formula, symmetry, system, theory, remark, E_vac − E_VBM [eV]
CsIF6, "R-3, No. 148", "(11-20)-oriented surface, t_film = 4.1 Å", r2SCAN+SOC, -, 7.47
BaAl2Te4, "P4/nbm, No. 125", "(100)-oriented surface, t_film = 8.4 Å", LDA, -, 5.76
Mg2HfO4, "C2/m, No. 12", "(100)-oriented surface, t_film = 21.1 Å", PBEsol, -, 6.31
Sr2SiO4, "Fddd, No. 70", "(010)-oriented surface, t_film = 10.2 Å", HSE06, -, 5.82
Pb2SnSeTe2, "P3m1, No. 156", "(11-20)-oriented surface, t_film = 11.1 Å", PBEsol, -, 4.52
AgAsO3, "C2/m, No. 12", "(110)-oriented surface, t_film = 4.1 Å", r2SCAN, -, 6.43
Rb2KRhF6, "Fm-3m, No. 225", "(110)-oriented surface, t_film = 12.6 Å", HISS, -, 7.00
LaBrI2, -, free-standing 2D crystal, r2SCAN+rVV10, -, 6.56
LiCrBr4, P2/m, "sheet, 1 layer", TASK, -, 6.77
Ca2AlBiO6, "P21/c, No. 14", "(010)-oriented surface, t_film = 8.4 Å", TM, -, 5.84
In5NP2Sb2, "R3m, No. 160", "(11-20)-oriented surface, t_film = 6.3 Å", HSEsol, doubtful: this k-mesh is coarse for a metal, 5.31
Cs2TlVSe4, "I-42m, No. 121", "(001)-oriented surface, t_film = 11.5 Å", HISS, -, 5.50
CsHg2GaSe4, "I222, No. 23", "(001)-oriented surface, t_film = 13.7 Å", LDA, -, 5.64
HfZrSnS6, R3, "sheet, 2 layers", r2SCAN+D3(BJ)+SOC, -, 6.90
GaB2As2Sb, "Imm2, No. 44", "(100)-oriented surface, t_film = 3.5 Å", r2SCAN, -, 5.13
Al2NP, "Pmc21, No. 26", "(110)-oriented surface, t_film = 15.1 Å", r2SCAN, -, 5.38
In2SnTeO8, "Cmmm, No. 65", "(100)-oriented surface, t_film = 10.0 Å", HISS+SOC, -, 8.18
LaNb2O6, "C2/m, No. 12", "(010)-oriented surface, t_film = 8.1 Å", r2SCAN, -, 3.95
KCdBiCl6, "P312, No. 149", "(11-20)-oriented surface, t_film = 3.5 Å", HSE12s, -, 7.93
Y2GeCl2, -, free-standing 2D crystal, r2SCAN+D3(BJ)-ATM, -, 4.43
K4InBr5, "I4/m, No. 87", "(001)-oriented surface, t_film = 13.1 Å", PBEsol, -, 4.85
CaMgO2, -, "thin film exposing the (010) face, ≈9 Å thick, Mg → Cd substitution at the outermost Mg sites", PBEsol, -, 3.97
In4NP3, P3m1, "(11-20) surface, 6.0 Å film", r2SCAN, -, 5.40
In4AlP2Sb3, "Cm, No. 8", "(010)-oriented surface, t_film = 8.7 Å", r2SCAN, -, 5.07